Computed values

## vacant N site near the boundary between Al₂O₃ and Al₀.₂₅Ga₀.₇₅N(0001), 4.0 Å into Al₀.₂₅Ga₀.₇₅N from interface 1, Ga face (0001) of Al₀.₂₅Ga₀.₇₅N against Al₂O₃, site bonded to 2 Al + 2 Ga
r2SCAN meta-GGA results
remark: one site in one model; shallow levels aren't counted
energetically favoured charge state with EF at the top of the Al₀.₂₅Ga₀.₇₅N valence band: 3 e
stable charge state for the Fermi level at the Al₀.₂₅Ga₀.₇₅N conduction band minimum: 0.00 e

## silicon dangling bond back-bonded to three nitrogen atoms near the interface of Si₃N₄ on polar Al₀.₂₅Ga₀.₇₅N faces, 5.1 Å deep in a-Si₃N₄ on N-face Al₀.₂₅Ga₀.₇₅N (000-1), interface 2
HSE06 hybrid DFT results
remark: one site in one model; shallow levels aren't counted
energetically favoured charge state with EF at the top of the Al₀.₂₅Ga₀.₇₅N valence band: 1 e
stable charge state for the Fermi level at the Al₀.₂₅Ga₀.₇₅N conduction band minimum: -1 e